Simulation summary

GGA-PBEsol run on A15 V3Sn, biaxially strained by -1.5% in the (111) plane finished: energy relative to the unstrained cell = 0.796 meV/atom, mean in-plane stress, positive in tension = -1.252 GPa
rev-vdW-DF2 run on Sn3S3Se2Te (space group P3m1, #156), +1.6% (0001) biaxial strain, out-of-plane dimension fixed finished: energy relative to the unstrained cell = 4.700 meV/atom, mean in-plane stress, positive in tension = 1.872 GPa
EAM (force field) run on Co2Ag3Cu3 (space group Amm2, #38), sheared by +1.5% between the [010] and [001] axes finished: energy relative to the unstrained cell = 0.613 meV/atom, shear stress = 0.938 GPa
GGA-PBEsol run on Hf2CN4 (space group P-3m1, #164), biaxially strained by +2% in the (0001) plane finished: energy relative to the unstrained cell = 9.061 meV/atom, mean in-plane stress, positive in tension = 5.994 GPa
PET-OMat-S (machine-learned potential) run on Hf2NiSi2 (space group C2/m, #12), biaxially strained by +1.2% in the (001) plane finished: energy relative to the unstrained cell = 4.308 meV/atom, mean in-plane stress, positive in tension = 3.578 GPa
LDA run on InGa4AlN6 (space group P3, #143), ε_[0001] = -0.5%, uniaxial finished: energy relative to the unstrained cell = 0.301 meV/atom, uniaxial stress, positive in tension = -1.574 GPa
GGA-PBEsol run on AgCuHgSnTe4 (space group I-4), +3% uniaxial strain along [100], other dimensions held finished: energy relative to the unstrained cell = 5.089 meV/atom, uniaxial stress, positive in tension = 1.774 GPa
GGA-PBEsol run on SrCaY4O8 (space group Amm2, #38), biaxially strained by +1.2% in the (001) plane finished: energy relative to the unstrained cell = 2.696 meV/atom, mean in-plane stress, positive in tension = 2.696 GPa